Formula; Symmetry; Functional; Remark; Magnetic moment per atom [Bohr magnetons per atom]
Mg5Ni2O8; P-1; r²SCAN+U; -; 0.13
Ra3Sr2Fe3O12; R3; r²SCAN+U; -; 0.00
TbNiGa2; Cmcm; GGA-PBE; 4f moments left out; 0.00
monoclinic tricadmium tellurate; -; r²SCAN; -; 0.00
KCeZn4Ge4; Cmmm; GGA-PBE; -; 0.00
K3Co4O8; P4mm; r²SCAN+U; -; 0.01
MoTe3; Cmcm; rev-vdW-DF2; -; 0.00
ScPS4; C2/m; r²SCAN+rVV10; -; 0.00
KCuHfTe3; Cmcm; r²SCAN; -; 0.00
CrGeF7; Imma; r²SCAN+U+rVV10; -; 0.00
BaAu2O4; Fmmm; r²SCAN; -; 0.00
CaAl3GeS5; P-3m1; r²SCAN; -; 0.00